Calculated properties

- Sn4STe3 (R3m): MACE-MPA-0 (machine-learned potential) (remark: without LO-TO splitting) highest-frequency Γ mode without LO–TO splitting 180 cm⁻¹
- RbCsO₈BrCl (R3m, no. 160): MN12-SX computed energy band gap 6.18 eV